crystal	symmetry	case	measured	method	computed electronic band gap [eV]
Lu2SSe2	C2/m, No. 12	C2/m-ordered	-	HSE06	2.32
Rh2Ta	I41/amd, No. 141	-	-	PBEsol	0.00
NiCo6Al	P4/mmm	-	-	LDA	0.00
selenium	Cmme, No. 67	-	Se (P3121): band gap = 1.74 eV	HSE06+D3(BJ)	0.93
HfCrNaTe4	Cm, No. 8	NM calculation	-	MN15-L	0.00
AlMg2Si2	Immm, No. 71	uniaxial [010] strain of -0.8%	-	N12-SX	0.00
Ru3Rh	Pmm2	-	-	LDA	0.00
Bi2AcLi2Na	P-3m1, No. 164	-	-	HSE06	0.68
C10H10O4Te2	P-1, No. 2	at 1 GPa	-	GW (G0W0 from r2SCAN)	4.45
Al2Ti2C3	C2/m, No. 12	-	-	OFR2	0.00
ordered Ba0.25Ca0.75Se	Imma, No. 74	-	-	LDA	1.84
CaRh3Sn2	P6/mmm	on the lattice of CaRh3Ge2	-	HSE06	0.00
Sc2Sr2O5	P4/mmm, No. 123	-	-	HSE06	3.49
TiTaCu5Pt	Pmm2	-3.6% biaxial strain in the (001) plane, other dimensions held	-	PBEsol	0.00
B7NP3As3	R3m, No. 160	-	-	HSE06	0.75
NpAsTe	P4/nmm, No. 129	uniaxial [001] strain of +2%	-	r2SCAN+SOC	0.00